Calculated properties

H_i near the m-HfO2(001)/a-SiO2 interface, 4.7 Å deep in monoclinic HfO2 as measured from interface 1, binding 1 O when charged +1 and 3 Hf when charged -1 by DFT-HSE06 (remark: one site in one model; shallow levels aren't counted) -> stable charge state (EF at VBM of monoclinic HfO2) 1 e, charge state of lowest formation energy, Fermi level at the CBM of monoclinic HfO2 -1 e